Calculated properties

Task: estimate the PET-OMat-S (machine-learned potential) result for the (11-20) surface of B3N2P (space group P3m1) (6.9 Å slab).
Answer: γ_surf 0.57 J/m^2

Task: estimate the DFT-PBEsol result for the (11-20) surface of SrCaCu2Sb2 (space group P-3m1) (6.8 Å film) (remark: doubtful: it includes the strain energy of another functional's geometry).
Answer: γ_surf 1.00 J/m^2

Q: What does MACE-MPA-0 (machine-learned potential) give for the (11-20) surface of MnPdTe2 (space group P-3m1) (8.3 Å slab)?
A: The γ_surf is 0.29 J/m^2.

Q: What does rVV10 give for the (001) surface of Pt (13.9 Å slab) (remark: doubtful: it includes the strain energy of another functional's geometry)?
A: The γ_surf is 2.06 J/m^2.
Measurements on Pt (Fm-3m) find a mean surface energy of 2.28 J/m² (at the melting point).

Q: What does DFT (LDA) give for the (110) surface of TiVGe4 (space group F222) (4.3 Å slab) (remark: doubtful: it includes the strain energy of another functional's geometry)?
A: The γ_surf is 1.30 J/m^2.

Q: What does EAM (force field) give for the (100) surface of WMo (space group Cmmm) (9.4 Å slab)?
A: The γ_surf is 2.77 J/m^2.

Task: estimate the DFT-PBE result for the (010) surface of MgZn2Se3 (space group Imm2) (12.2 Å slab) (remark: doubtful: it includes the strain energy of another functional's geometry).
Answer: γ_surf 0.37 J/m^2

Task: estimate the DFT-r2SCAN result for the (001) surface of W2MoSi6 (space group C222) (19.8 Å slab) (remark: doubtful: it includes the strain energy of another functional's geometry).
Answer: γ_surf 2.13 J/m^2

Task: estimate the DFT (LDA) result for the (010) surface of InSe (space group Pnnm) (11.1 Å slab).
Answer: γ_surf 0.62 J/m^2

Q: What does DFT-PBEsol give for the (100) surface of TiCrSi2 (space group Imm2) (5.9 Å slab) (remark: doubtful)?
A: The γ_surf is 2.20 J/m^2.

Q: What does SCAN give for the (001) surface of cerussite (PbCO3) (space group Pnma) (17.1 Å slab) (remark: doubtful: it includes the strain energy of another functional's geometry)?
A: The γ_surf is 0.34 J/m^2.

Q: What does MEAM (force field) give for the (110) surface of MnCoNi2 (space group Pmmm) (8.1 Å slab) (remark: not the ground state)?
A: The γ_surf is 1.59 J/m^2.

Task: estimate the MACE-MPA-0 (machine-learned potential) result for the (001) surface of CePtSi2 (space group Cmcm) (6.4 Å slab).
Answer: γ_surf 1.15 J/m^2

Q: What does DFT-PBEsol give for the (11-20) surface of Ti2CN (space group R-3m) (4.5 Å slab)?
A: The γ_surf is 3.62 J/m^2.

Q: What does PET-OMAD-S (machine-learned potential) give for the (10-10) surface of Fe2P-type Pt2Ge (space group P-62m) (5.9 Å film)?
A: The γ_surf is 1.55 J/m^2.

Q: What does DFT-PBE give for the (110) surface of half-Heusler LuNiSb (10.9 Å slab) (remark: doubtful: it includes the strain energy of another functional's geometry)?
A: The γ_surf is 1.31 J/m^2.